Computed values

| crystal | symmetry | system | functional | wavenumber of the lowest-lying optical phonon at the Brillouin zone centre (negative if imaginary) [1/cm] |
|---|---|---|---|---|
| Cs4BeSb2 | R-3m, No. 166 | - | HSE06 | 24.14 |
| GdScO2 | R-3m, No. 166 | at the lattice parameters of LuScO2 | PBEsol | 124.2 |
| CdZn3SeTe3 | Amm2, No. 38 | - | r2SCAN | 39.64 |
| SrLa2SnO6 | R3, No. 146 | - | HSE06 | 111.0 |